With HSE06, we obtain for SrCa2CuF8 (P-1, #2) a calculated energy gap of 5.41 eV.

Calculations on BaInTe2 (P2_1/c, #14) with r²SCAN+rVV10 yield an EFG Vzz (Ba) of -2.86 ×10²¹ V/m², an asymmetry parameter η of the Ba EFG tensor of 0.72, a Ba quadrupolar coupling magnitude of 16.3 MHz, a Ba NQR frequency ν_NQR (highest line) of 8.85 MHz, an EFG Vzz (In) of -7.06 ×10²¹ V/m² and an asymmetry parameter η of the In EFG tensor of 0.57.

Calculations on Ag3In2GaSe6 (C2, #5) with r²SCAN+rVV10 yield a normalized first moment of the occupied Ga 4s projected density of states about the VBM of -7.62 eV, a Ga 4p orbital occupancy per atom of 1.7, a Se 4p orbital occupancy per atom of 4.6 and a normalized first moment of the occupied Se 4p projected density of states about the VBM of -2.89 eV.

With r2SCAN, we obtain for Ba2PdGe6 (P-3m1) a modulus of rigidity (G) of 22.5 GPa, a Young's modulus E of 56.3 GPa, a Poisson coefficient of 0.25, a ρ_calc of 6.20 g/cm³, a bulk modulus of 34.8 GPa and a universal elastic anisotropy (AU) of 0.81.

With r²SCAN+rVV10, we obtain for Sb3Se4 (C2/m, #12) a real dielectric function ε1(633 nm) of 9.8 and an imaginary part of the dielectric function at 633 nm of 29.

With r2SCAN, we obtain for Nb14RhIr (Cmmm) an imaginary dielectric function ε2 (interband only) at 3 eV of 17 and an imaginary dielectric function ε2 (interband only) at 5 eV of 17.

Calculations on Ca3Ni2Sn7 (Cmmm) with r2SCAN yield an electronic density of states at the Fermi level N(EF) of 0.47 per eV per atom.

With r2SCAN, we obtain for AgCrSnSe4 (Imma, #74) a calculated minimum vertical gap between the valence and conduction bands of 0.36 eV and a calculated band gap including spin-orbit coupling of 0.28 eV.

With HSE06, we obtain for RbInThBr6 (P-31c, #163) a calculated energy gap of 4.40 eV.

Calculations on BaPtAl4Ge2 (R-3m, #166) with r2SCAN yield a Ge 4s orbital occupancy per atom of 1.4, an EF-referenced center of mass of the occupied Ge 4s partial DOS of -8.21 eV, a Ge 4p orbital occupancy per atom of 3.4 and an EF-referenced center of mass of the occupied Ge 4p partial DOS of -2.33 eV.

Calculations on Ta2Pt9Ag (P4/mmm, #123) with r2SCAN yield a maximum ρλ over the transport axes of 26.6 ×10⁻¹⁶ Ω m².

Calculations on Pr2NiGa12 (P4/nbm, #125) with r2SCAN yield a maximum ρλ over the transport axes of 54.5 ×10⁻¹⁶ Ω m².

With r2SCAN, we obtain for Ba4TaAs4 (P42/nmc) an avg. spin mag. moment per Ta (own + induced) of 0.96 μ_B.

Calculations on Ca3BiP (Pnma, #62) with r²SCAN+rVV10 yield a heat of formation of -1.22 eV/atom.

With r²SCAN+rVV10, we obtain for Rb6BrF5 (C2/m, #12) an electron DOS effective mass of 0.46 m_0, an effective density of states at the conduction band edge at room temperature of 7.8e+18 cm^-3, an energy separation to the next conduction band of 2.20 eV, a mh* of 7.7 m_0, a mdh* of 14 m_0 and an effective density of states in the valence band at room temperature of 1.3e+21 cm^-3.

Calculations on cubic La2O3 (Ia-3, #206) with r2SCAN yield an electron DOS effective mass of 0.70 m_0, an effective density of states at the conduction band edge at room temperature of 1.5e+19 cm^-3, an energy separation to the next conduction band of 0.36 eV, a mh* of 3.1 m_0, a mdh* of 2.4 m_0 and an effective density of states in the valence band at room temperature of 9.4e+19 cm^-3.

With r2SCAN, we obtain for CuAlGeS4 (I-4, #82) a S 3p orbital occupancy per atom of 4.7 and a normalized first moment of the occupied S 3p projected density of states about the VBM of -3.30 eV.

Calculations on HfZr2Ni2Pd2As4 (Pm, #6) with r2SCAN yield an average Hf Bader charge of 1.70 e, an average Zr Bader charge of 1.66 e, an average Ni Bader charge of -0.21 e, an average Pd Bader charge of -0.49 e and an average As Bader charge of -0.91 e.

With r²SCAN+U shifted to the HSE06 gap, we obtain for FeV5(PO4)6 (P1, #1) a calculated blueshift of the absorption onset from the bandgap of 0.03 eV, a lowest photon energy with direct absorption coefficient α_dir ≥ 10 μm⁻¹ of 2.03 eV and a maximum theoretical PV efficiency for a 0.5-micrometer-thick absorber (direct absorption only) of 11.5 %.

With HSE06, we obtain for SrCeTcN4 (P2_1/m, #11) a calculated minimum vertical gap between the valence and conduction bands of 1.89 eV.

Calculations on K3Np2HfS6 (C2/m, #12) with r²SCAN+rVV10 yield a heat of formation of -1.84 eV/atom.

With r2SCAN, we obtain for Ag5GaAl6 (C2/m) a ⟨V_Bader⟩(Ag) of 20.5 Å^3, a ⟨V_Bader⟩(Ga) of 19.3 Å^3 and a ⟨V_Bader⟩(Al) of 12.8 Å^3.

Calculations on ScHfZrRh (P4mm) with r2SCAN yield a DOS at the Fermi level (SOC included) of 0.80 per eV per atom and a cohesive energy per atom with spin-orbit coupling (SOC) of 5.71 eV/atom.

Calculations on TaTeSe (P21/m) with r²SCAN+rVV10 yield an elastic modulus c11 of 107 GPa, an elastic modulus c12 of 20.7 GPa, an elastic modulus c13 of 19.4 GPa, an elastic modulus c22 of 112 GPa, an elastic modulus c23 of 13.2 GPa and an elastic modulus c33 of 34.3 GPa.

Calculations on CaAl2Si2O8 (P-1, #2) with r²SCAN shifted to the HSE06 gap yield a lowest photon energy with direct absorption coefficient α_dir ≥ 1 μm⁻¹ of 7.36 eV, a calculated blueshift of the absorption onset from the bandgap of 0.71 eV, a lowest photon energy with direct absorption coefficient α_dir ≥ 10 μm⁻¹ of 8.26 eV, a direct absorption coefficient at 589 nm of 0.00 per μm and a maximum theoretical PV efficiency for a 0.5-micrometer-thick absorber (direct absorption only) of 0.0 %.

With r²SCAN+rVV10, we obtain for LaSn2Sb (P4/mmm) a ⟨V_Bader⟩(La) of 22.6 Å^3, a ⟨V_Bader⟩(Sn) of 28.2 Å^3 and a ⟨V_Bader⟩(Sb) of 31.1 Å^3.

With r²SCAN+rVV10, we obtain for BaGeSe3 (P2_1/c, #14) a heat of formation of -1.22 eV/atom.

With r2SCAN, we obtain for MgRh3(SO4)6 (R3, #146) an orbital-resolved DOS at EF for Rh 4d (eV⁻¹ per Rh atom) of 1.86, an orbital-resolved DOS at EF for S 3p (eV⁻¹ per S atom) of 0.008 and an orbital-resolved DOS at EF for O 2p (eV⁻¹ per O atom) of 0.18.

With r2SCAN, we obtain for La2Ag5Zn12 (R-3m, #166) a heat of formation of -0.23 eV/atom.

Calculations on Zn2AuGaTe4 (I-42m, #121) with r²SCAN+rVV10 yield an average Zn Bader charge of 0.59 e, an average Au Bader charge of -0.26 e, an average Ga Bader charge of 0.71 e and an average Te Bader charge of -0.41 e.

With r2SCAN, we obtain for TiTa4W3 (Pmmm, #47) a heat of formation of -0.06 eV/atom.

Calculations on V2WSi2 (P4/mbm) with r2SCAN yield a V 3d orbital occupancy per atom of 4.1, an EF-referenced center of mass of the occupied V 3d partial DOS of -2.40 eV, a W 5d orbital occupancy per atom of 5.2, an EF-referenced center of mass of the occupied W 5d partial DOS of -2.85 eV, a Si 3p orbital occupancy per atom of 2.9 and an EF-referenced center of mass of the occupied Si 3p partial DOS of -4.59 eV.